## non-crystalline In-Sn-Mg-Si-O (cation ratio In:Sn:Mg:Si = 56:20:19:5)
r2SCAN+rVV10 results
remark: a learned potential made the glass
Cahill-Pohl minimum thermal conductivity at 300 K: 0.98 W/(m K)
Cahill-Pohl minimum thermal conductivity at high temperature: 1.1 W/(m K)
longitudinal speed of sound: 5.41 km/s
transverse speed of sound: 2.77 km/s

## non-crystalline tin-selenium (5 at.% Sn and 95 at.% Se)
r2SCAN+rVV10 results
remark: a learned potential made the glass; its conductivities tend to be high
Cahill-Pohl minimum thermal conductivity at 300 K: 0.23 W/(m K)
Cahill-Pohl minimum thermal conductivity at high temperature: 0.23 W/(m K)
longitudinal speed of sound: 2.01 km/s
transverse speed of sound: 1.05 km/s

## non-crystalline arsenic-antimony-selenium (17 at.% As, 13 at.% Sb and 70 at.% Se)
r2SCAN+rVV10 results
remark: a learned potential made the glass; its conductivities tend to be high
Cahill-Pohl minimum thermal conductivity at 300 K: 0.26 W/(m K)
Cahill-Pohl minimum thermal conductivity at high temperature: 0.27 W/(m K)
longitudinal speed of sound: 2.21 km/s
transverse speed of sound: 1.20 km/s

## non-crystalline Al$_{41.2}$Hf$_{3.6}$O$_{27.6}$N$_{27.6}$
r2SCAN+rVV10 results
remark: a learned potential made the glass
Cahill-Pohl minimum thermal conductivity at 300 K: 1.4 W/(m K)
Cahill-Pohl minimum thermal conductivity at high temperature: 1.9 W/(m K)
longitudinal speed of sound: 8.02 km/s
transverse speed of sound: 4.38 km/s

## amorphous Ga28Sb12Se60
r2SCAN+rVV10 results
remark: a learned potential made the glass; its conductivities tend to be high
Cahill-Pohl minimum thermal conductivity at 300 K: 0.35 W/(m K)
Cahill-Pohl minimum thermal conductivity at high temperature: 0.36 W/(m K)
longitudinal speed of sound: 2.77 km/s
transverse speed of sound: 1.55 km/s

## amorphous Ge33Ti27Si24Ta16 oxide
r2SCAN+rVV10 results
remark: a learned potential made the glass
Cahill-Pohl minimum thermal conductivity at 300 K: 0.76 W/(m K)
Cahill-Pohl minimum thermal conductivity at high temperature: 0.81 W/(m K)
longitudinal speed of sound: 3.97 km/s
transverse speed of sound: 2.40 km/s

## non-crystalline germanium-arsenic-tellurium (24 at.% Ge, 36 at.% As and 40 at.% Te)
r2SCAN+rVV10 results
remark: a learned potential made the glass; its conductivities tend to be high
Cahill-Pohl minimum thermal conductivity at 300 K: 0.29 W/(m K)
Cahill-Pohl minimum thermal conductivity at high temperature: 0.30 W/(m K)
longitudinal speed of sound: 2.50 km/s
transverse speed of sound: 1.38 km/s

## amorphous Zr94Hf6 oxide
r2SCAN+rVV10 results
remark: a learned potential made the glass
Cahill-Pohl minimum thermal conductivity at 300 K: 1.1 W/(m K)
Cahill-Pohl minimum thermal conductivity at high temperature: 1.2 W/(m K)
longitudinal speed of sound: 5.84 km/s
transverse speed of sound: 3.01 km/s

## amorphous C56H28Si11O5 at 1.690 g/cm³
r2SCAN+rVV10 results
remark: a learned potential made the glass
Cahill-Pohl minimum thermal conductivity at 300 K: 1.4 W/(m K)
Cahill-Pohl minimum thermal conductivity at high temperature: 1.7 W/(m K)
longitudinal speed of sound: 6.92 km/s
transverse speed of sound: 3.96 km/s

## non-crystalline silicon-nitrogen-oxygen (47 at.% Si, 43 at.% N and 10 at.% O, mass density 2.589 g cm⁻³)
r2SCAN+rVV10 results
remark: a learned potential made the glass
Cahill-Pohl minimum thermal conductivity at 300 K: 1.4 W/(m K)
Cahill-Pohl minimum thermal conductivity at high temperature: 1.9 W/(m K)
longitudinal speed of sound: 8.88 km/s
transverse speed of sound: 5.33 km/s

## non-crystalline Al-Hf-Zr-Si-O (cation ratio Al:Hf:Zr:Si = 47:20:19:14)
r2SCAN+rVV10 results
remark: a learned potential made the glass
Cahill-Pohl minimum thermal conductivity at 300 K: 1.2 W/(m K)
Cahill-Pohl minimum thermal conductivity at high temperature: 1.4 W/(m K)
longitudinal speed of sound: 6.07 km/s
transverse speed of sound: 3.28 km/s

## non-crystalline Zn-Sn-Ga-O (cation ratio Zn:Sn:Ga = 48:35:17)
r2SCAN+rVV10 results
remark: a learned potential made the glass
Cahill-Pohl minimum thermal conductivity at 300 K: 0.96 W/(m K)
Cahill-Pohl minimum thermal conductivity at high temperature: 1.1 W/(m K)
longitudinal speed of sound: 5.13 km/s
transverse speed of sound: 2.58 km/s

## amorphous B58Si36C6 at 2.074 g/cm³
r2SCAN+rVV10 results
remark: a learned potential made the glass
Cahill-Pohl minimum thermal conductivity at 300 K: 1.4 W/(m K)
Cahill-Pohl minimum thermal conductivity at high temperature: 1.9 W/(m K)
longitudinal speed of sound: 8.74 km/s
transverse speed of sound: 5.36 km/s

## non-crystalline Si-Al-P-O (cation ratio Si:Al:P = 56:30:14)
r2SCAN+rVV10 results
remark: a learned potential made the glass
Cahill-Pohl minimum thermal conductivity at 300 K: 1.1 W/(m K)
Cahill-Pohl minimum thermal conductivity at high temperature: 1.2 W/(m K)
longitudinal speed of sound: 5.99 km/s
transverse speed of sound: 3.54 km/s

## amorphous Hf0.8Al0.2OxNy (N/(N+O) = 0.5)
r2SCAN+rVV10 results
remark: a learned potential made the glass
Cahill-Pohl minimum thermal conductivity at 300 K: 0.97 W/(m K)
Cahill-Pohl minimum thermal conductivity at high temperature: 1.1 W/(m K)
longitudinal speed of sound: 5.12 km/s
transverse speed of sound: 2.69 km/s

## amorphous In64Ge30Sn6 oxide
r2SCAN+rVV10 results
remark: a learned potential made the glass
Cahill-Pohl minimum thermal conductivity at 300 K: 0.90 W/(m K)
Cahill-Pohl minimum thermal conductivity at high temperature: 1.0 W/(m K)
longitudinal speed of sound: 4.90 km/s
transverse speed of sound: 2.50 km/s